Computed values

Crystal; Symmetry; Functional; Calculated band gap [eV]
rhombohedral SnBaSe2Te; No. 160; HSE06; 0.00